Calculated properties

amorphous form of In2O3, O atom (bonded to 4 In; 2.70 Å from the defect) at an O vacancy holding one H (charge +1; as H on metal; the missing O was bonded to 4 In; nearest metals In at 1.9 Å, In at 2.2 Å, In at 2.2 Å, In at 2.7 Å and In at 3.4 Å); r2SCAN (remark: not checked against measurements; a learned potential made the glass; without the cell's charged background, about 0.2 eV higher per unit of positive charge; with the core hole its sign may differ); initial-state O 1s binding energy relative to the average for oxygen in the defect-free film: 0.53 eV; ΔEB(O 1s, initial state) with respect to the same site in the defect-free cell: 0.23 eV
amorphous multicomponent oxide with In, Ga and Zn cations in a mole ratio of 1:2:1, O atom (bonded to 1 Ga and 3 Zn; 2.82 Å from the defect) at interstitial H (charge +1; as a hydroxyl; nearest metals In at 2.6 Å, Zn at 2.7 Å, In at 2.8 Å, Zn at 2.9 Å and In at 3.0 Å); r2SCAN (remark: not checked against measurements; a learned potential made the glass; without the cell's charged background, about 0.2 eV higher per unit of positive charge; with the core hole its sign may differ); initial-state O 1s binding energy relative to the average for oxygen in the defect-free film: 0.36 eV; ΔEB(O 1s, initial state) with respect to the same site in the defect-free cell: 0.04 eV
amorphous In-Ga-Zn oxide (In:Ga:Zn = 1:3:6), O atom (bonded to 2 Ga and 1 Zn; 3.96 Å from the defect) (the lower in shift of 2 such) at interstitial H (charge -1; as a hydroxyl; nearest metals Ga at 2.5 Å, Zn at 2.5 Å, In at 3.0 Å, In at 3.0 Å and Ga at 3.0 Å); r2SCAN (remark: not checked against measurements; a learned potential made the glass; it may ionize in a larger cell; metals trap two of the electrons, and in HSE06 such forms are almost never as stable as charge +1; without the cell's charged background, about 0.2 eV higher per unit of positive charge; with the core hole its sign may differ); initial-state O 1s binding energy relative to the average for oxygen in the defect-free film: -0.09 eV; ΔEB(O 1s, initial state) with respect to the same site in the defect-free cell: -0.47 eV
amorphous InZnO_x (In/Zn = 1/5), O atom (bonded to 2 In and 2 Zn; 3.35 Å from the defect) at an O vacancy (charge 0; the missing O was bonded to 2 In and 2 Zn; nearest metals In at 1.2 Å, Zn at 2.0 Å, In at 2.5 Å, Zn at 2.7 Å and Zn at 3.6 Å); r2SCAN (remark: not checked against measurements; a learned potential made the glass; with the core hole its sign may differ); initial-state O 1s binding energy relative to the average for oxygen in the defect-free film: 0.31 eV; ΔEB(O 1s, initial state) with respect to the same site in the defect-free cell: 0.15 eV
amorphous In-Zn oxide (In:Zn = 1:3), O atom (bonded to 1 In and 3 Zn; 3.21 Å from the defect) at an O vacancy holding one H (charge -1; as H on metal; the missing O was bonded to 1 In and 3 Zn; nearest metals Zn at 1.9 Å, Zn at 2.1 Å, Zn at 2.1 Å, In at 2.2 Å and Zn at 3.1 Å); r2SCAN (remark: not checked against measurements; a learned potential made the glass; it may ionize in a larger cell; metals trap two of the electrons, and in HSE06 such forms are almost never as stable as charge +1; without the cell's charged background, about 0.2 eV higher per unit of positive charge; with the core hole its sign may differ); initial-state O 1s binding energy relative to the average for oxygen in the defect-free film: 0.12 eV; ΔEB(O 1s, initial state) with respect to the same site in the defect-free cell: -0.09 eV
amorphous In-Zn oxide (In:Zn = 2:1), O atom (bonded to 2 In and 2 Zn; 2.95 Å from the defect) at an O vacancy holding two H (charge +2; as one H on metal and a hydroxyl; the missing O was bonded to 4 In; nearest metals In at 1.9 Å, In at 2.4 Å, In at 2.5 Å, In at 2.9 Å and Zn at 3.5 Å); r2SCAN (remark: not checked against measurements; a learned potential made the glass; without the cell's charged background, about 0.2 eV higher per unit of positive charge; with the core hole its sign may differ); initial-state O 1s binding energy relative to the average for oxygen in the defect-free film: 0.27 eV; ΔEB(O 1s, initial state) with respect to the same site in the defect-free cell: 0.12 eV
amorphous InGaO_x (In/Ga = 1/1), O atom (bonded to 2 In and 2 Ga; 2.63 Å from the defect) at an O vacancy holding one H (charge +1; as H on metal; the missing O was bonded to 3 Ga; nearest metals Ga at 1.7 Å, Ga at 2.0 Å, Ga at 2.3 Å, Ga at 3.3 Å and In at 3.5 Å); r2SCAN (remark: not checked against measurements; a learned potential made the glass; without the cell's charged background, about 0.2 eV higher per unit of positive charge; with the core hole its sign may differ); initial-state O 1s binding energy relative to the average for oxygen in the defect-free film: 0.27 eV; ΔEB(O 1s, initial state) with respect to the same site in the defect-free cell: 0.08 eV
amorphous GaZnO_x (Ga/Zn = 1/5), O atom (bonded to 1 Ga and 3 Zn; 3.31 Å from the defect) at an O vacancy with one H 2.4 Å away (charge -1; as H on metal; the missing O was bonded to 4 Zn; the metals nearest to the vacant site are Zn at 1.6 Å, Zn at 1.6 Å, Zn at 1.8 Å, Zn at 2.3 Å and Zn at 3.2 Å); r2SCAN (remark: not checked against measurements; a learned potential made the glass; the structure isn't a minimum in HSE06; it may ionize in a larger cell; metals trap two of the electrons, and in HSE06 such forms are almost never as stable as charge +1; without the cell's charged background, about 0.2 eV higher per unit of positive charge; with the core hole its sign may differ); initial-state O 1s binding energy relative to the average for oxygen in the defect-free film: 0.59 eV; ΔEB(O 1s, initial state) with respect to the same site in the defect-free cell: 0.13 eV
amorphous multicomponent oxide with In, Ga and Zn cations in a mole ratio of 4:1:1, O atom (bonded to 2 In and 1 Ga; 2.50 Å from the defect) at an O vacancy with one H 4.1 Å away (charge -1; as H on metal; the missing O was bonded to 3 In and 1 Ga; the metals nearest to the vacant site are In at 1.6 Å, In at 1.7 Å, In at 2.5 Å, In at 3.3 Å and In at 3.4 Å); r2SCAN (remark: not checked against measurements; a learned potential made the glass; it may ionize in a larger cell; metals trap two of the electrons, and in HSE06 such forms are almost never as stable as charge +1; without the cell's charged background, about 0.2 eV higher per unit of positive charge; with the core hole its sign may differ); initial-state O 1s binding energy relative to the average for oxygen in the defect-free film: -0.29 eV; ΔEB(O 1s, initial state) with respect to the same site in the defect-free cell: -0.18 eV
amorphous GaZnO_x (Ga/Zn = 1/2), O atom (bonded to 1 Ga and 3 Zn; 3.23 Å from the defect) at an O vacancy (charge +2; the missing O was bonded to 1 Ga and 3 Zn; nearest metals Zn at 2.3 Å, Zn at 2.8 Å, Zn at 3.3 Å, Zn at 3.3 Å and Zn at 3.6 Å); r2SCAN (remark: not checked against measurements; a learned potential made the glass; includes a lasting rearrangement of the glass; without the cell's charged background, about 0.2 eV higher per unit of positive charge; with the core hole its sign may differ); initial-state O 1s binding energy relative to the average for oxygen in the defect-free film: 0.04 eV; ΔEB(O 1s, initial state) with respect to the same site in the defect-free cell: 0.14 eV
amorphous multicomponent oxide with In, Ga and Zn cations in a mole ratio of 1:3:2, O atom (bonded to 1 Ga and 2 Zn; 3.07 Å from the defect) at interstitial H (charge +1; as a hydroxyl; nearest metals Ga at 2.3 Å, Zn at 2.4 Å, Zn at 2.4 Å, Ga at 2.7 Å and Zn at 2.7 Å); r2SCAN (remark: not checked against measurements; a learned potential made the glass; without the cell's charged background, about 0.2 eV higher per unit of positive charge; with the core hole its sign may differ); initial-state O 1s binding energy relative to the average for oxygen in the defect-free film: -0.41 eV; ΔEB(O 1s, initial state) with respect to the same site in the defect-free cell: 0.23 eV
amorphous InZnO_x (In/Zn = 5/1), O atom (bonded to 3 In and 1 Zn; 3.68 Å from the defect) at interstitial H (charge -1; as a hydroxyl; nearest metals In at 2.6 Å, In at 2.8 Å, In at 2.8 Å, In at 2.8 Å and In at 2.8 Å); r2SCAN (remark: not checked against measurements; a learned potential made the glass; it may ionize in a larger cell; metals trap two of the electrons, and in HSE06 such forms are almost never as stable as charge +1; includes a lasting rearrangement of the glass; without the cell's charged background, about 0.2 eV higher per unit of positive charge; with the core hole its sign may differ); initial-state O 1s binding energy relative to the average for oxygen in the defect-free film: -0.01 eV; ΔEB(O 1s, initial state) with respect to the same site in the defect-free cell: -0.15 eV
amorphous In-Ga-Zn oxide (In:Ga:Zn = 2:3:1), O atom (bonded to 2 In, 1 Ga and 1 Zn; 3.58 Å from the defect) at interstitial H (charge +1; as a hydroxyl; nearest metals Ga at 2.5 Å, Zn at 2.6 Å, Zn at 2.8 Å, In at 2.9 Å and In at 2.9 Å); r2SCAN (remark: not checked against measurements; a learned potential made the glass; without the cell's charged background, about 0.2 eV higher per unit of positive charge; with the core hole its sign may differ); initial-state O 1s binding energy relative to the average for oxygen in the defect-free film: 0.49 eV; ΔEB(O 1s, initial state) with respect to the same site in the defect-free cell: 0.18 eV
amorphous GaZnO_x (Ga/Zn = 2/1), O atom (bonded to 2 Ga and 1 Zn; 3.38 Å from the defect) at an O vacancy holding one H (charge +1; as H on metal; the missing O was bonded to 2 Ga and 1 Zn; nearest metals Ga at 1.7 Å, Zn at 1.8 Å, Ga at 3.0 Å, Zn at 3.3 Å and Ga at 3.5 Å); r2SCAN (remark: not checked against measurements; a learned potential made the glass; without the cell's charged background, about 0.2 eV higher per unit of positive charge; with the core hole its sign may differ); initial-state O 1s binding energy relative to the average for oxygen in the defect-free film: -0.60 eV; ΔEB(O 1s, initial state) with respect to the same site in the defect-free cell: -0.15 eV
amorphous GaZnO_x (Ga/Zn = 1/1), O atom (bonded to 2 Ga and 1 Zn; 3.64 Å from the defect) at an O vacancy holding two H (charge +2; as one H on metal and a hydroxyl; the missing O was bonded to 2 Ga and 1 Zn; nearest metals Ga at 1.5 Å, Zn at 2.4 Å, Ga at 2.5 Å, Zn at 3.1 Å and Zn at 3.3 Å); r2SCAN (remark: not checked against measurements; a learned potential made the glass; without the cell's charged background, about 0.2 eV higher per unit of positive charge; with the core hole its sign may differ); initial-state O 1s binding energy relative to the average for oxygen in the defect-free film: 0.25 eV; ΔEB(O 1s, initial state) with respect to the same site in the defect-free cell: -0.03 eV
amorphous In-Ga-Zn oxide (In:Ga:Zn = 5:1:6), O atom (neighbours Zn at 1.92 Å (which has 3 O), Zn at 1.94 Å (4 O), Zn at 2.00 Å (4 O), In at 2.10 Å (5 O); 3.43 Å from the defect) at interstitial H (charge -1; as H on metal; nearest metals Zn at 1.6 Å, Zn at 1.9 Å, In at 2.0 Å, Zn at 2.2 Å and In at 3.4 Å); r2SCAN (remark: not checked against measurements; a learned potential made the glass; usually not the lowest form at this charge; without the cell's charged background, about 0.2 eV higher per unit of positive charge; with the core hole its sign may differ); initial-state O 1s binding energy relative to the average for oxygen in the defect-free film: 0.65 eV; ΔEB(O 1s, initial state) with respect to the same site in the defect-free cell: 0.44 eV